crystal	symmetry	functional	plasma frequency [eV]	rms Fermi velocity [×10⁵ m/s]	resistivity times mean free path [×10⁻¹⁶ Ω m²]	lowest plasma frequency [eV]	highest plasma frequency [eV]	resistivity times mean free path along best axis [×10⁻¹⁶ Ω m²]
PtPd3Sr2Ge4	P-4m2	DFT (r2SCAN)	4.95	6.49	13.3	2.85	5.72	9.74